When a P atom occupying a S lattice site (P_S) (site 4 of 5) in monoclinic Cd₄Hg₃S₅Se₂ in Cm (on 1 of 15 sublattice sites) is calculated with PET-OMat-S (machine-learned potential), the substitution energy E_sub is 1.22 eV.
When the (010) face of orthorhombic TaNbMo₂ in Cmm2 (9.2 Å slab) is calculated with HSE06 (remark: doubtful: it includes the strain energy of another functional's geometry), the surface energy γ is 2.78 J m-2.